Simulation summary

r2SCAN+rVV10 run on Zn-Ti co-doped wurtzite AlN with 8.33% Zn and 8.33% Ti on the cation sites, (0001) film, ε_xx = ε_yy = -2%, single SQS cell (Al40Zn4Ti4N48), single ferroelectric domain (remark: not checked against measurements) finished: piezoelectric stress constant e33 = 1.29 C/m², piezoelectric stress constant e31 = -0.71 C/m², piezoelectric stress constant e15 = -0.40 C/m², effective piezoelectric stress coefficient e31,f of a clamped film = -1.11 C/m²
r2SCAN run on polar orthorhombic (Pca21) Hf0.5Zr0.5O2 with Al on 3.12% of the cation sites and Ta on 3.12% of the cation sites, fully relaxed (zero stress), one Hf15Zr15AlTaO64 SQS realization, single ferroelectric domain, Voigt axes 1 ∥ long lattice vector and 3 ∥ P counted from fluorite (remark: not checked against measurements) finished: piezoelectric stress constant e33 = -1.51 C/m², piezoelectric stress constant e31 = -2.38 C/m², piezoelectric stress constant e32 = -1.78 C/m², piezoelectric stress constant e15 = -0.40 C/m², piezoelectric stress constant e24 = 0.72 C/m²